According to r2SCAN+rVV10, the etch step (*O)3Si(OH) + HF(g) + NH3(g) → (*O)3SiF + H2O(g) + NH3(g) (HF replacing OH, with NH3 as the proton's relay) on SiO2 (amorphous, free surface OH: 1.4 nm⁻²) (at the Si that starts bonded to O at 1.62, O at 1.64, O at 1.64 and O at 1.66 Å, whose 1.62 Å bond breaks, 1.45 nm² cell) (remark: one patch of a glass that a learned potential made; one site of one small amorphous model; other bonds change too; the saddle covers only part of the step; the surface is metastable, as it has a lower form) has a ZPE correction to Ea (adsorbed state → TS) of -0.09 eV and a ΔZPE (separated reactants → TS) of 0.17 eV.